First-principles data

formula & space group & system & functional & result \\
\hline
manganese disulphide (MnS$_2$) & P-3m1, #164 & 2D slab, 2-layer stack & rVV10 & cleaving energy 0.46 J/m2 \\
Li2ScMnSe4 & P2/m & - & hybrid DFT (HSE06) & DOS within ~0.4 eV of E$_F$ 0.167 states/eV per atom; spin polarization near E$_F$ 95.34 %; largest local magnetic moment (spin contribution) 4.199 μB \\
BaAu2GaSi & Cmme & Ag substituting for Au (4-fold site), 1 in 12 & BEEF-vdW & DOS within ~0.4 eV of E$_F$ 0.505 states/eV per atom \\
H$_6$K$_2$NaRh & P-3m1, #164 & neutral K-site vacancy, 30-atom simulation cell & hybrid DFT (HSE06) & calculated width of the largest electronic gap close to E$_F$ 3.341 eV; calculated ε(lowest unoccupied) − ε(highest occupied) 0.000 eV; M$_{tot}$ per cell 1 μB; largest local magnetic moment (spin contribution) 0.169 μB \\